HSE06 hybrid DFT predicts that wz-AlN:Mg,Ti with 12.5% Mg and 12.5% Ti as percentages of all cation sites (zero external stress, random alloy modelled by one Al36Mg6Ti6N48 SQS, no domain walls) (remark: not checked against measurements) has a piezoelectric constant e33 of 1.93 C/m², a piezoelectric constant e31 of -0.59 C/m², a piezoelectric constant e15 of -0.23 C/m² and a piezoelectric constant e31,f of a clamped film of -1.44 C/m². DFT (PBEsol) gives wz-AlN:Mg,Hf with 8.33% Mg and 8.33% Hf as percentages of all cation sites ((0001) thin film under +1% biaxial strain, one quasirandom Al40Mg4Hf4N48 supercell, monodomain state) (remark: not checked against measurements) a piezoelectric constant e33 of 2.27 C/m², a piezoelectric constant e31 of -0.66 C/m², a piezoelectric constant e15 of -0.26 C/m² and a piezoelectric constant e31,f of a clamped film of -1.69 C/m². r²SCAN+rVV10 gives wz-AlN:In,Lu with 4.17% In and 4.17% Lu as percentages of all cation sites (zero external stress, random alloy modelled by one Al44In2Lu2N48 SQS, no domain walls) (remark: not checked against measurements) a piezoelectric constant e33 of 1.56 C/m², a piezoelectric constant e31 of -0.62 C/m², a piezoelectric constant e15 of -0.32 C/m² and a piezoelectric constant e31,f of a clamped film of -1.12 C/m². r2SCAN meta-GGA gives wurtzite AlN with 8.33% Hf on the cation sublattice and 8.33% C on the anion sublattice (zero external stress, random alloy modelled by one Al44Hf4C4N44 SQS, no domain walls) (remark: not checked against measurements) a piezoelectric constant e33 of 2.14 C/m², a piezoelectric constant e31 of -0.69 C/m², a piezoelectric constant e15 of -0.23 C/m² and a piezoelectric constant e31,f of a clamped film of -1.37 C/m². r2SCAN meta-GGA predicts that w-GaN:Sb with Sb at 25% of cation sites (zero external stress, random alloy modelled by one Ga36Sb12N48 SQS, no domain walls) (remark: not checked against measurements; functionals disagree widely) has a piezoelectric constant e33 of -0.31 C/m². DFT-LDA predicts that wurtzite AlN with Nd on 4.17% of the cation sites (stress-free, one quasi-random Al46Nd2N48 cell, single domain) (remark: not checked against measurements) has a piezoelectric constant e33 of 1.67 C/m², a piezoelectric constant e31 of -0.65 C/m², a piezoelectric constant e15 of -0.42 C/m² and a piezoelectric constant e31,f of a clamped film of -1.20 C/m². DFT (PBEsol) predicts that vacancy-compensated Al-doped Pca2₁ Hf0.5Zr0.5O2, Al on 12.5% of cation sites and vacancies on 3.12% of O sites (zero stress, single Hf14Zr14Al4O62 SQS, single domain, axis 1 ∥ long axis, axis 3 ∥ P (fluorite reference)) (remark: not checked against measurements; a more distorted form of the stress-free polar phase is lower; linear only in small strains) has a piezoelectric constant e33 of -2.72 C/m², a piezoelectric constant e31 of -1.08 C/m², a piezoelectric constant e32 of -1.52 C/m², a piezoelectric constant e15 of -0.21 C/m² and a piezoelectric constant e24 of 0.63 C/m². r²SCAN+rVV10 predicts that Sn-doped polar orthorhombic (Pca2_1) HfO2 with Sn on 3.12% of the cation sites and uncompensated vacancies on 1.56% of the O sites (zero stress, single Hf31SnO63 SQS, single domain, axis 1 ∥ long axis, axis 3 ∥ P (fluorite reference)) (remark: not checked against measurements) has a piezoelectric constant e33 of -1.31 C/m², a piezoelectric constant e31 of -1.64 C/m², a piezoelectric constant e32 of -1.56 C/m², a piezoelectric constant e15 of -0.27 C/m² and a piezoelectric constant e24 of 0.62 C/m². r²SCAN+rVV10 predicts that w-AlN:Dy with Dy at 16.7% of cation sites (zero external stress, random alloy modelled by one Al40Dy8N48 SQS, no domain walls) (remark: not checked against measurements) has a piezoelectric constant e33 of 1.70 C/m², a piezoelectric constant e31 of -0.71 C/m², a piezoelectric constant e15 of -0.38 C/m² and a piezoelectric constant e31,f of a clamped film of -1.38 C/m². r2SCAN meta-GGA gives w-Al0.75Sc0.25N:Ga with Ga at 16.7% of cation sites ((0001) thin film under +1% biaxial strain, one quasirandom Al28Sc12Ga8N48 supercell, monodomain state) (remark: not checked against measurements) a piezoelectric constant e33 of 2.23 C/m², a piezoelectric constant e31 of -0.60 C/m², a piezoelectric constant e15 of -0.20 C/m² and a piezoelectric constant e31,f of a clamped film of -1.74 C/m². HSE06 hybrid DFT gives wz-ZnO:Li,Sc with 16.7% Li and 16.7% Sc as percentages of all cation sites (zero external stress, random alloy modelled by one Zn32Li8Sc8O48 SQS, no domain walls) (remark: not checked against measurements) a piezoelectric constant e33 of 2.30 C/m², a piezoelectric constant e31 of -0.46 C/m², a piezoelectric constant e15 of -0.34 C/m² and a piezoelectric constant e31,f of a clamped film of -2.27 C/m². r2SCAN meta-GGA gives polar orthorhombic HfO2 (Pca2₁) with N on 9.38% of anion sites, charge-compensated by vacancies on 4.69% of O sites (no applied stress, Hf32O55N6 model cell, single-domain crystal, axis convention: 1 the longest axis, 3 parallel to P on the fluorite-referenced branch) (remark: not checked against measurements) a piezoelectric constant e33 of -0.21 C/m², a piezoelectric constant e31 of -1.09 C/m², a piezoelectric constant e32 of -0.93 C/m², a piezoelectric constant e15 of -0.05 C/m² and a piezoelectric constant e24 of 0.69 C/m². r2SCAN meta-GGA predicts that wurtzite GaN with Li on 4.17% of the cation sites and Zr on 8.33% of the cation sites (stress-free, one quasi-random Ga42Zr4Li2N48 cell, single domain) (remark: not checked against measurements) has a piezoelectric constant e33 of 1.01 C/m², a piezoelectric constant e31 of -0.44 C/m², a piezoelectric constant e15 of -0.27 C/m² and a piezoelectric constant e31,f of a clamped film of -0.75 C/m². r²SCAN+rVV10 predicts that polar orthorhombic (Pca21) ZrO2 with Ge on 6.25% of the cation sites and uncompensated vacancies on 1.56% of the O sites (stress-free, one quasi-random Zr30Ge2O63 cell, single domain, axis 1 the long one and 3 along the polarization as counted from fluorite) (remark: not checked against measurements) has a piezoelectric constant e33 of -1.82 C/m², a piezoelectric constant e31 of -1.74 C/m², a piezoelectric constant e32 of -1.94 C/m², a piezoelectric constant e15 of -0.52 C/m² and a piezoelectric constant e24 of 0.83 C/m². DFT-LDA gives vacancy-compensated Sr-doped Pca2₁ ZrO2, Sr on 3.12% of cation sites and vacancies on 1.56% of O sites ((111) film, +1% biaxial strain, Zr31SrO63 SQS cell, single domain, axis 1 = long axis, axis 3 ∥ P (fluorite reference)) (remark: not checked against measurements) a piezoelectric constant e33 of -1.54 C/m², a piezoelectric constant e31 of -1.11 C/m², a piezoelectric constant e32 of -1.76 C/m², a piezoelectric constant e15 of -0.19 C/m² and a piezoelectric constant e24 of 0.72 C/m². DFT (PBEsol) gives ZrO2 in the polar orthorhombic Pca2_1 structure with Gd replacing 12.5% and Si replacing 6.25% of the cations, charge-balanced by vacancies on 3.12% of the O sites (zero stress, single Zr26Gd4Si2O62 SQS, single domain, axis 1 ∥ long axis, axis 3 ∥ P (fluorite reference)) (remark: not checked against measurements; the polar phase is strongly distorted; functionals disagree widely) a piezoelectric constant e33 of -0.50 C/m². r²SCAN+rVV10 gives charge-compensated wurtzite Al0.75Sc0.25N with 4.17% of the cation sites and 4.17% of the N sites vacant (zero external stress, random alloy modelled by one Al34Sc12N46 SQS, no domain walls) a piezoelectric constant e33 of 2.82 C/m², a piezoelectric constant e31 of -0.58 C/m², a piezoelectric constant e15 of -0.18 C/m² and a piezoelectric constant e31,f of a clamped film of -2.35 C/m². HSE06 hybrid DFT predicts that wz-Al0.75Sc0.25N:Mg,Zr with 4.17% Mg and 4.17% Zr as percentages of all cation sites (zero external stress, random alloy modelled by one Al32Sc12Zr2Mg2N48 SQS, no domain walls) (remark: not checked against measurements) has a piezoelectric constant e33 of 2.43 C/m², a piezoelectric constant e31 of -0.71 C/m², a piezoelectric constant e15 of -0.28 C/m² and a piezoelectric constant e31,f of a clamped film of -2.14 C/m². HSE06 hybrid DFT gives V-doped polar orthorhombic (Pca2_1) Hf0.5Zr0.5O2 with V on 12.5% of the cation sites and compensating vacancies on 3.12% of the cation sites (zero stress, single Zr14Hf13V4O64 SQS, single domain, axis 1 ∥ long axis, axis 3 ∥ P (fluorite reference)) (remark: not checked against measurements; the polar phase is strongly distorted) a piezoelectric constant e33 of -1.68 C/m², a piezoelectric constant e31 of -2.27 C/m², a piezoelectric constant e32 of -1.19 C/m², a piezoelectric constant e15 of -0.36 C/m² and a piezoelectric constant e24 of 0.36 C/m². r2SCAN meta-GGA gives O-deficient orthorhombic Pca2_1 HfO2 with uncompensated vacancies on 3.12% of the O sites ((111) layer strained 0% along both in-plane axes, Hf32O62 cell, single ferroelectric domain, long axis labeled 1, polarized along axis 3 relative to the fluorite structure) (remark: not checked against measurements) a piezoelectric constant e33 of -1.49 C/m², a piezoelectric constant e31 of -1.61 C/m², a piezoelectric constant e32 of -1.40 C/m², a piezoelectric constant e15 of -0.23 C/m² and a piezoelectric constant e24 of 0.65 C/m². r2SCAN meta-GGA predicts that wurtzite Al0.75Sc0.25N with Ca on 8.33% of the cation sites and Hf on 8.33% of the cation sites (stress-free, one quasi-random Al28Sc12Hf4Ca4N48 cell, single domain) (remark: not checked against measurements) has a piezoelectric constant e33 of 2.52 C/m², a piezoelectric constant e31 of -0.70 C/m², a piezoelectric constant e15 of -0.26 C/m² and a piezoelectric constant e31,f of a clamped film of -2.36 C/m². DFT (PBEsol) predicts that wz-GaN:Zn,Sn with 8.33% Zn and 8.33% Sn as percentages of all cation sites (zero external stress, random alloy modelled by one Ga40Zn4Sn4N48 SQS, no domain walls) (remark: not checked against measurements) has a piezoelectric constant e33 of 0.88 C/m², a piezoelectric constant e31 of -0.47 C/m², a piezoelectric constant e15 of -0.32 C/m² and a piezoelectric constant e31,f of a clamped film of -0.71 C/m². DFT (PBEsol) predicts that ZrO2 in the polar orthorhombic Pca2_1 structure with La replacing 3.12% and Y replacing 3.12% of the cations, charge-balanced by vacancies on 1.56% of the O sites (zero stress, single Zr30LaYO63 SQS, single domain, axis 1 ∥ long axis, axis 3 ∥ P (fluorite reference)) (remark: not checked against measurements) has a piezoelectric constant e33 of -1.60 C/m², a piezoelectric constant e31 of -1.36 C/m², a piezoelectric constant e32 of -1.87 C/m², a piezoelectric constant e15 of -0.22 C/m² and a piezoelectric constant e24 of 0.72 C/m². DFT-LDA predicts that vacancy-compensated Sr-doped Pca2₁ Hf0.5Zr0.5O2, Sr on 6.25% of cation sites and vacancies on 3.12% of O sites ((111) film, -2% biaxial strain, Hf15Zr15Sr2O62 SQS cell, single domain, axis 1 = long axis, axis 3 ∥ P (fluorite reference)) (remark: not checked against measurements) has a piezoelectric constant e33 of -1.77 C/m², a piezoelectric constant e31 of 0.22 C/m², a piezoelectric constant e32 of -1.91 C/m², a piezoelectric constant e15 of 0.42 C/m² and a piezoelectric constant e24 of 0.77 C/m². r²SCAN+rVV10 predicts that wurtzite Al0.75Sc0.25N with Si on 6.25% of the cation sites and compensating vacancies on 2.08% of the cation sites ((0001) film at +2% biaxial strain, one quasi-random Al32Sc12Si3N48 cell, single domain) (remark: not checked against measurements) has a piezoelectric constant e33 of 2.85 C/m², a piezoelectric constant e31 of -0.50 C/m², a piezoelectric constant e15 of -0.13 C/m² and a piezoelectric constant e31,f of a clamped film of -2.21 C/m². r2SCAN meta-GGA gives polar orthorhombic ZrO2 (Pca2₁) with N on 3.12% of anion sites, charge-compensated by vacancies on 1.56% of O sites ((111) layer strained -2% along both in-plane axes, Zr32O61N2 cell, single ferroelectric domain, long axis labeled 1, polarized along axis 3 relative to the fluorite structure) (remark: not checked against measurements) a piezoelectric constant e33 of -1.43 C/m², a piezoelectric constant e31 of -0.99 C/m², a piezoelectric constant e32 of -1.71 C/m², a piezoelectric constant e15 of -0.11 C/m² and a piezoelectric constant e24 of 0.76 C/m². DFT (PBEsol) predicts that wz-AlN:Mg,Zr with 8.33% Mg and 8.33% Zr as percentages of all cation sites ((0001) thin film under -3% biaxial strain, one quasirandom Al40Mg4Zr4N48 supercell, monodomain state) (remark: not checked against measurements) has a piezoelectric constant e33 of 1.36 C/m², a piezoelectric constant e31 of -0.84 C/m², a piezoelectric constant e15 of -0.59 C/m² and a piezoelectric constant e31,f of a clamped film of -1.30 C/m². DFT-LDA predicts that ZnO (wurtzite), Si content 2.08% of cation sites, compensating cation vacancies 2.08% of cation sites (zero external stress, random alloy modelled by one Zn46SiO48 SQS, no domain walls) (remark: not checked against measurements) has a piezoelectric constant e33 of 1.28 C/m², a piezoelectric constant e31 of -0.69 C/m², a piezoelectric constant e15 of -0.52 C/m² and a piezoelectric constant e31,f of a clamped film of -1.33 C/m². DFT-LDA predicts that vacancy-compensated Al-doped Pca2₁ ZrO2, Al on 6.25% of cation sites and vacancies on 1.56% of O sites ((111) film, +2% biaxial strain, Zr30Al2O63 SQS cell, single domain, axis 1 = long axis, axis 3 ∥ P (fluorite reference)) (remark: not checked against measurements; functionals disagree widely) has a piezoelectric constant e33 of -1.42 C/m². DFT (PBEsol) predicts that vacancy-compensated Cd-doped Pca2₁ Hf0.5Zr0.5O2, Cd on 9.38% of cation sites and vacancies on 4.69% of O sites (zero stress, single Zr15Hf14Cd3O61 SQS, single domain, axis 1 ∥ long axis, axis 3 ∥ P (fluorite reference)) (remark: not checked against measurements; the polar phase is strongly distorted; a more distorted form of the stress-free polar phase is lower; functionals disagree widely) has a piezoelectric constant e33 of -0.34 C/m². r²SCAN+rVV10 predicts that w-Ga0.75Sc0.25N with 12.5% O on the anion sublattice and 4.17% compensating vacancies on the cation sublattice (zero external stress, random alloy modelled by one Ga34Sc12N42O6 SQS, no domain walls) (remark: not checked against measurements) has a piezoelectric constant e33 of 1.51 C/m², a piezoelectric constant e31 of -0.42 C/m², a piezoelectric constant e15 of -0.24 C/m² and a piezoelectric constant e31,f of a clamped film of -1.09 C/m². DFT (PBEsol) predicts that wz-AlN:Ca,Ta with 16.7% Ca and 8.33% Ta as percentages of all cation sites (zero external stress, random alloy modelled by one Al36Ca8Ta4N48 SQS, no domain walls) (remark: not checked against measurements) has a piezoelectric constant e33 of 1.75 C/m², a piezoelectric constant e31 of -0.56 C/m², a piezoelectric constant e15 of -0.40 C/m² and a piezoelectric constant e31,f of a clamped film of -1.41 C/m².